Calculated properties

m-zirconium dioxide, substitutional Sc impurity at the Zr site adjacent to a substitutional N impurity at the O site | HSE (remark: the host may rearrange around N_O–Sc_Zr(+3)) | net spin magnetic moment m_s at defect charge +3 1 Bohr magnetons
magnesia, substitutional N impurity at the O site adjacent to a substitutional Ga impurity at the Mg site | PBE0 (remark: Ga_Mg–N_O(+4) may not be converged) | E_b (energy released on pairing) for Ga_{Mg} (q = +1) + N_{O} (q = +3) -> (Ga_{Mg}-N_{O}) (q = +4) -0.75 eV
gallium(III) nitride, substitutional P impurity at the N site adjacent to a substitutional Al impurity at the Ga site | HSE (remark: shallow levels aren't counted) | upper limit of the stable charge-state range 1 e | minimum stable defect charge q 0 e
monoclinic SrCa6Ir [C2/c], neutral Ir vacancy defect, iridium-rich environment | r²SCAN | formation enthalpy 1.40 eV
W3MoSe8 [P-6m2], (0001) surface, ending in Se over Mo, from the bulk band edges | r²SCAN+rVV10 | electron affinity 4.05 eV
monoclinic Cu2SiSe3 [Cc], Cu antisite on the Si site | DD-RSH-CAM (remark: further charges may be stable) | charge-state transition level (-1/-2) referenced to the VBM 0.87 eV | charge-state transition level (-1/-2) under the CBM 0.92 eV
CaLa2C [P-3m1], (10-11) surface, ending in half a plane of Ca over La | r²SCAN | vertical relaxation of surface calcium (negative towards the centre of the slab) -0.07 Å
tetragonal Ba4In2Te2Se5 [P4/mbm], Te vacancy defect | r²SCAN+rVV10 with HSE06 band edges (remark: further charges may be stable) | charge-state transition level (+2/0) referenced to the VBM 0.55 eV | charge-state transition level (+2/0) under the CBM 2.12 eV | acceptor ionization energy (0/-1) 1.95 eV | charge-state transition level (0/-1) under the CBM 0.72 eV | charge-state transition level (-1/-2) referenced to the VBM 2.05 eV | charge-state transition level (-1/-2) under the CBM 0.62 eV